formula & space group & case & method & result \\
\hline
Ag$_{5}$BiCs$_{12}$CuTe$_{24}$V$_{5}$ & F222 & (001) face & r²SCAN+rVV10 & surface formation energy 0.2 J/m2 \\
Ba$_{2}$SrCaF$_{8}$ (barium strontium calcium fluoride) & I4/mmm & - & SCAN & net spin moment 0.0 μ_B/atom \\
Cs$_{2}$ZnSnSe$_{4}$ (cesium zinc tin selenide) & C2/c & - & r²SCAN+rVV10 & calculated E$_{gap}$ 1.3 eV \\
La$_{2}$ScTiGe$_{2}$ (lanthanum scandium titanium germanide) & Immm & - & DFT-r2SCAN & bulk modulus K 66 GPa \\
NiB$_{2}$ (nickel boride) & Pmmn & - & DFT (LDA) & cell volume per atom 8 Å³ per atom \\
GeHfNa$_{2}$O$_{5}$ & P4/nmm & - & r²SCAN+rVV10 & theoretical density 5.32 g/cc; signed distance to the hull of all other phases (positive above) 36 meV atom⁻¹; E$_{coh}$ 5.60 eV atom⁻¹ \\
Mn-Al compound Mn$_{4}$Al$_{7}$ & I4/mmm & - & DFT-r2SCAN & theoretical density 4.28 g/cc; signed distance to the hull of all other phases (positive above) 43 meV atom⁻¹; E$_{coh}$ 3.70 eV atom⁻¹; density of states at the Fermi energy 0.35 per eV per atom \\
Sc-Mo compound ScMo$_{3}$ & P4/nmm & - & DFT-PBEsol & bulk modulus K 149 GPa \\
Hf2BN & Cmcm & - & RPA on RPBE's orbitals, for r²SCAN's lowest face & γ$_{RPA}$ 1.96 J/m2 \\
Ti3Au2N2 & P-3m1 & - & DFT-r2SCAN & ρλ product 20.4 10⁻¹⁶ Ω m²; ρλ figure of merit along the optimum axis 20.1 10⁻¹⁶ Ω m²; ρ$_{0λ}$ along the worst transport axis 20.9 10⁻¹⁶ Ω m²; charge-current spin polarization P$_{j}$ (majority spin positive) -2 % \\
Hf$_{2}$Zr$_{3}$N$_{4}$ (hafnium zirconium nitride) & P$\bar{3}$m1 & dilute Cu impurity & DFT-r2SCAN & solution energy of Cu 1.87 eV; solution enthalpy ΔH$_{sol}$ of Cu at the solid solubility limit 2.32 eV; ΔV per Cu atom 10.2 Å^3; heat of solution at saturation minus that from the element 0.45 eV \\
RhMoTe$_{4}$ (rhodium molybdenum telluride) & C2/m & - & r²SCAN+D4 & net spin moment 0.0 μ_B/atom \\
Zr-Zn compound ZrZn$_{11}$ & I4$_{1}$/amd & - & DFT-r2SCAN & ΔH$_{f}$ -0.1 eV atom⁻¹ \\
Cs$_{2}$UO$_{4}$ (cesium uranium oxide) & Pbam & (111) face & r²SCAN+rVV10 & surface formation energy 0.5 J/m2 \\
RbCuPtS$_{3}$ (rubidium copper platinum sulfide) & P$\bar{3}$1m & - & DFT-r2SCAN & cell volume per atom 22 Å³ per atom \\
NbMnSi (niobium manganese silicide) & P$\bar{6}$2m & - & DFT-r2SCAN & bulk modulus K 158 GPa \\
F$_{35}$Li$_{6}$Nb$_{5}$OW & P1 & - & r²SCAN+rVV10 & theoretical density 4.08 g/cc; signed distance to the hull of all other phases (positive above) 23 meV atom⁻¹; E$_{coh}$ 5.06 eV atom⁻¹ \\
NiSn & P6/mmm & - & DFT-r2SCAN & shear modulus 51 GPa; Young's modulus 135 GPa \\
HgZn2Te3 & Imm2 & - & r²SCAN+rVV10 & shear modulus 21 GPa; Young's modulus 54 GPa \\
BaCa$_{2}$Os$_{4}$Si$_{4}$ (barium calcium osmium silicide) & I4mm & - & DFT-r2SCAN & theoretical density 7.86 g/cc; E$_{coh}$ 5.73 eV atom⁻¹; density of states at the Fermi energy 0.495 per eV per atom \\
RbZn$_{3}$GaS$_{5}$ (rubidium zinc gallium sulfide) & P222$_{1}$ & - & DFT-r2SCAN & cell volume per atom 22 Å³ per atom \\
Ba3Sr3ScInIr2O12 & R32 & - & the study of doping limits (r²SCAN, against HSE06's band edges) & p-type doping limit above the VBM -1.22 eV; n-type dopability limit below the conduction-band minimum (CBM) 1.91 eV \\
C$_{6}$Cr$_{2}$Te$_{4}$Zr & P$\bar{3}$m1 & - & DFT-r2SCAN & theoretical density 4.96 g/cc; signed distance to the hull of all other phases (positive above) 98 meV atom⁻¹; E$_{coh}$ 5.47 eV atom⁻¹; density of states at the Fermi energy 0.25 per eV per atom \\
CsGa2Ta8Te8 & P4/m & - & DFT-r2SCAN & theoretical density 8.43 g/cc; signed distance to the hull of all other phases (positive above) -20 meV atom⁻¹; E$_{coh}$ 5.15 eV atom⁻¹; density of states at the Fermi energy 0.36 per eV per atom \\